Simulation summary

formula & space group & functional & density of states within about 0.2 eV of the Fermi energy [states/eV per atom] & ⟨v_F⟩ [10⁵ m/s] \\
\hline
Y₂C & P3̄m1 & LDA+SOC & 1.041 & 2.211 \\